## Rb3SeF (Pm-3m)
AFQMC on cohesion (against r2SCAN+rVV10) results
cohesive energy correction ΔE_coh from AFQMC: -0.08 eV atom⁻¹

## Al2 Rh1 (No. 227)
PBEsol+DMFT at 600 K with a fixed double counting, paramagnetic results
DMFT spectral gap in the paramagnetic state: 0.0 eV
correlation-induced mass enhancement calculated with DMFT: 1.05
Sommerfeld coefficient γ per formula unit from DMFT: 2.8 mJ/(mol K²)
maximum DMFT instantaneous local moment √⟨m_z²⟩: 1.10 Bohr magnetons
largest dynamically screened local magnetic moment along a single axis in the paramagnetic phase (DMFT): 0.03 Bohr magnetons

## N1 P1 Sr3 (No. 221)
r2SCAN+rVV10 results
ΔHf: -1.0 eV atom⁻¹

## Na2 O3 Sn2 (No. 199)
r2SCAN+rVV10 results
volumetric mass density: 4.89 g/cm^3
energy relative to competing phases: 138 meV atom⁻¹
cohesive energy: 4.09 eV atom⁻¹

## As1 Li1 O4 Sr1 (No. 33)
r²SCAN results
total magnetic moment per atom: 0.0 μB/atom

## DyAl3 (R-3m)
r²SCAN results
ΔHf: -0.5 eV atom⁻¹

## Ba1 In6 (No. 125), (112) surface plane
r²SCAN results
surface energy γ: 0.6 J m-2

## Rh1 Sn4 (No. 142)
r²SCAN results
total magnetic moment per atom: 0.0 μB/atom